Simulation summary

Formula; Symmetry; System; Theory; Remark; Result
indium gallium zinc oxide; #10; Hf-vacancy pair (Hf_In–V_In), Ga and Zn ordered in rows, charge -1, spin 1/2, on the In site with 6 O at a mean 2.19 Å and the In site with 6 O at a mean 2.19 Å, about C1 symmetry, nucleus: In with 6 O at 2.13 to 2.21 Å, 5.06 Å from the atom with the most spin; r2SCAN on HSE06 geometries; the isotropic part lacks core polarization; "isotropic hyperfine coupling constant a_iso for ¹¹⁵In -7.59 MHz; anisotropic ¹¹⁵In hyperfine interaction constant b (A∥ = a + 2b) 0.28 MHz"
amorphous In-Ga-Zn oxide (In:Ga:Zn = 1:1:4); -; "Zn atom (bonded to 4 O; 2.71 Å from the defect) at an O vacancy holding one H (charge -1; as H on metal; the missing O was bonded to 4 Zn; nearest metals Zn at 1.5 Å, Zn at 1.7 Å, In at 2.1 Å, Zn at 2.7 Å and Zn at 3.3 Å)"; r2SCAN; "such values missed their lab check; a learned potential made the glass; it may ionize in a larger cell; metals trap two of the electrons, and in HSE06 such forms are almost never as stable as charge +1"; "⁶⁷Zn quadrupole coupling C_Q (eQV_zz/h) 27.9 MHz; EFG asymmetry parameter η 0.71"
gas-phase dissociation ZnEt(tBu) → ZnEt + tBu; -; -; PBE0-D3(BJ)//ωB97X-D3(BJ); not checked against measurements; bond cleavage energy at 0 K 2.29 eV
bare Cu(111) slab; -; "surface Cu atom (bonded to 9 Cu, and to S of the adsorbate; level with the adsorbate-free surface's top heavy atom) beside intact adsorbed SO2, coverage 1.14 per nm²"; r2SCAN ΔSCF on r2SCAN+rVV10 geometries; -; "Cu 2p3/2 XPS peak position on a Fermi-referenced binding-energy scale calibrated with one measured line 932.98 eV; Cu 2p3/2 CLS relative to the substrate component 0.18 eV; initial-state part of BE(Cu 2p3/2) − BE(substrate Cu 2p3/2) 0.35 eV; relaxation contribution to the Cu 2p3/2 chemical shift with respect to the substrate peak -0.17 eV"
a-SiO2 with CH3 bonded to surface Si at 4.1 groups/nm²; -; "O atom (in C5H8O2; bonded to C, and to Si of the surface) of reacted acetylacetone (enol) (turned into C6H11O2 (with CH3 from the slab, on Si)), coverage 0.69 per nm²"; r2SCAN ΔSCF on r2SCAN+rVV10 geometries; "its lab check passed, but had no case like this; one small patch, and a learned potential made the glass; other products may be lower"; "O 1s BE (vs. E_vac of the adsorbate-free surface, one-point calibration to experiment) 537.55 eV; O 1s CLS relative to the substrate component 0.21 eV; initial-state part of BE(O 1s) − BE(substrate O 1s) 0.19 eV; relaxation contribution to the O 1s chemical shift with respect to the substrate peak 0.02 eV"
one Ne atom on free-standing graphene with a divacancy; -; -; transition-state theory on r2SCAN+rVV10; "not checked against measurements; rough, by a factor of ten or more; no tunnelling"; "common logarithm of the passage rate in s⁻¹ through one opening from gas at 1 bar and 25 °C -92.0; decadic logarithm of the pre-exponential factor for sheet penetration (s⁻¹ per opening, free-gas reference at 1 bar, 25 °C) 5.2; common logarithm of the passage rate in s⁻¹ through one opening from gas at 1 bar and 400 °C -37.5; decadic logarithm of the pre-exponential factor for sheet penetration (s⁻¹ per opening, free-gas reference at 1 bar, 400 °C) 5.6"
glassy Si4O5N2; -; reaction Si-N + NH3 → Si-NH2 + H-N of one molecule with one Si-N bond, at one 1.81 Å bond picked for a low transition state, with the attacked Si bonded to 2 O and 2 N, and the leaving N to 3 Si at angles of 86° and 150° to the bond; r2SCAN on r2SCAN+rVV10 geometries; "not checked against measurements; a learned potential made the glass; other bonds change too"; energy of the pre-reaction complex relative to the gas-phase molecule and the bare glass -0.72 eV
gaseous GeH3(NCO); -; name: (isocyanato)germane; binary-encounter-Bethe (BEB) theory on Hartree-Fock orbitals with an ωB97M-V threshold; not checked against measurements; "total electron impact ionisation cross-section at 12 eV 0.114 Å²; total electron impact ionisation cross-section at 15 eV 0.761 Å²; total electron impact ionisation cross-section at 20 eV 2.38 Å²; total electron impact ionisation cross-section at 30 eV 5.13 Å²; total electron impact ionisation cross-section at 50 eV 7.48 Å²; total electron impact ionisation cross-section at 70 eV 8.09 Å²"
the reaction CHNH* → HCN* + H* on Si-terminated CoSi2(111); -; -; rev-vdW-DF2; not checked against measurements; energy of reaction with all species adsorbed separately 0.26 eV
gas-phase reaction AlMe2(OEt) → AlHMe2 + MeCHO; -; -; transition-state theory on PBE0-D3(BJ); "not checked against measurements; the saddle lies below the separated products"; "log10 of the high-pressure-limit rate constant in s⁻¹ at 200 °C -4.4; log10 of the high-pressure-limit rate constant in s⁻¹ at 300 °C -1.3; log10 of the high-pressure-limit rate constant in s⁻¹ at 400 °C 0.9"
Rh2Si; #62; jump of one matrix silicon atom into an adjacent vacant silicon site, 3.46 Å jump with fractional vector -0.5, 0, -0.29; RPBE + a wind-force scattering model; "the same calculation in r2SCAN missed its lab check; its sign is often wrong in transition metals"; K (= Z*_w·ρ, j ∥ jump direction, negative along the electron flow) 148 uOhm cm
Al + Sr system (two neutral atoms in free space); -; lowest electronic state found, spin-unrestricted; scalar-relativistic Hartree-Fock; unlike r2SCAN's; "net number of unpaired spins at a separation of 1.3 Å 3; net number of unpaired spins at a separation of 1.4 Å 3; net number of unpaired spins at a separation of 2 Å 1; net number of unpaired spins at a separation of 2.2 Å 1"
a-InZnO (In:Zn = 1:5); -; "O atom (of a hydroxyl; neighbours Zn at 2.00 Å (which has 3 O), Zn at 2.03 Å (4 O), Zn at 2.08 Å (5 O); H at 1.008 Å; 1.01 Å from the defect) at interstitial H (charge -1; as a hydroxyl; nearest metals Zn at 2.3 Å, Zn at 2.3 Å, Zn at 2.6 Å, Zn at 2.7 Å and Zn at 2.9 Å)"; LAK ΔSCF on r2SCAN geometries; "a learned potential made the glass; it may ionize in a larger cell; metals trap two of the electrons, and in HSE06 such forms are almost never as stable as charge +1; without the cell's charged background, about 0.2 eV higher per unit of positive charge"; O 1s core-level shift (CLS) from the mean O binding energy in the pristine film 0.72 eV
β-Si3N4(0001) surface terminated with 6.0 NH2 and 6.0 NH per nm²; -; "band of the rock of CH3 bonded to N (the 3rd highest in wavenumber of 4 such; one mode per cell) at the reacting site after the step N-H* + SiMe2(NMe2)2 → N-SiMe2(NMe2)* + HNMe2, 1.5 nm² cell"; rev-vdW-DF2; "not checked against measurements; the product may have lower forms"; IR intensity per cell from the dynamic dipole normal to the surface 0.0 km/mol
bare Al(111) following fluorine adsorption, 3.6 × 10¹⁴ cm⁻² F added; -; reaction F(g) → F(surface), 0.83 nm² cell; r2SCAN+rVV10; "this method missed its lab check; a rebuilt layer, which a real surface needn't reach"; integral reaction energy at this coverage, averaged from zero coverage -5.25 eV
IrCl(CO)(ads) → Ir(CO)(ads) + Cl(ads) on IrAl(110) with mixed Al/Ir termination; -; -; r2SCAN+rVV10//rev-vdW-DF2; this method puts whole depositions too far uphill; energy of reaction with all species adsorbed separately 0.43 eV
Co(CO)3(NO) precursor or reactant on a fluorinated monoclinic HfO2(-111) surface with 18.3 fluorine atoms per nm²; -; coverage 0.76 per nm², intact; r2SCAN+rVV10; the surface is metastable, as it has a lower form; "sum of the net atomic Bader charges over the adsorbate 0.02 e; vacuum-level change caused by the adsorbate -0.11 eV"
gaseous Si(nPr)Cl3; -; name: trichloro(propyl)silane; r2SCAN-D4//ωB97X-D3(BJ); not checked against measurements; "ionization energy without geometry relaxation 10.35 eV; IE_ad 9.69 eV; vertical detachment energy of the anion 2.54 eV"
Ru(OH) adsorbed on Ru/Si-terminated CsCl-type RuSi(110); -; -; r2SCAN+rVV10//rev-vdW-DF2; the same calculation in rev-vdW-DF2 missed its lab check; formation energy E_f with respect to solid ruthenium and gaseous H2O and H2 0.97 eV
C at the Σ7 (321) symmetric tilt boundary with a [-111] tilt axis in bcc tungsten; -; interstitial, 1.06 solute atoms per nm²; r2SCAN + Landauer transport; "this method missed its lab check on pure metals' clean boundaries; may not be converged"; "excess specific resistance relative to the clean boundary 0 fΩ m²; resistance-area product 1.18 fΩ m²; electron reflection coefficient R (mean) 49.5 %; conductance per area from the Landauer formula 0.4203 ×10¹⁵ S/m²"
a-InGaO (In:Ga = 1:1); -; "O atom (bonded to 2 In and 1 Ga; 3.38 Å from the defect) at interstitial H (charge -1; as a hydroxyl; nearest metals Ga at 2.4 Å, In at 2.6 Å, In at 2.7 Å, Ga at 2.8 Å and Ga at 2.9 Å)"; r2SCAN; "such values missed their lab check; a learned potential made the glass; the structure isn't a minimum in HSE06; metals trap two of the electrons, and in HSE06 such forms are almost never as stable as charge +1; includes a lasting rearrangement of the glass"; "NQCC C_Q for ¹⁷O 5.25 MHz; EFG asymmetry parameter η 0.12"
gaseous TiCl3(OEt); -; name: trichloro(ethoxo)titanium; ωB97X-D3(BJ); -; "Hirshfeld partial charge on titanium 0.49 e; q_Hirshfeld per Cl atom -0.16 e; Hirshfeld charge on the ethoxy ligand -0.02 e"
initially bare rutile TiO2(110), after adsorbing 2.6 HBr per nm²; -; 1.15 nm² cell; HSE06//r2SCAN+rVV10; sensitive to the slab's thickness; "valence band maximum of the slab's upper half relative to vacuum -7.67 eV; vacuum-referenced CBM projected on the upper half of the slab -5.18 eV"
zincblende Ge0.5Si0.5; -; Bi on the Si site (Bi_Si), ordered model, charge +1, no free-carrier scattering, 1e20 defects/cm³, 300 K, relaxation-time approximation; PBEsol (partly with r2SCAN force constants) + T-matrix and Boltzmann transport; "the same calculation in r2SCAN missed its lab check on dopants that give free carriers; from a small supercell, whose images affect the defect strongly; the real, disordered material conducts heat much less well"; "frequency below which phonons contribute 50% of κ_L 2.3 THz; mean free path below which phonons carry 50% of the heat 110 nm"